{"compound": "one H atom on freestanding h-BN monolayer with a 4-atom nanopore (one B and its 3 nearest neighbours missing)", "method": "rev-vdW-DF2 on r²SCAN+rVV10 geometries", "remark": "r2SCAN+rVV10 missed the one such barrier measured; bonds of the sheet break open; only between two bound sites, not for getting free; leaving the opening costs more; partly strain, at r2SCAN+rVV10's lattice constant", "ΔE‡ for passage through the sheet (from the landing site) [eV]": 0.20}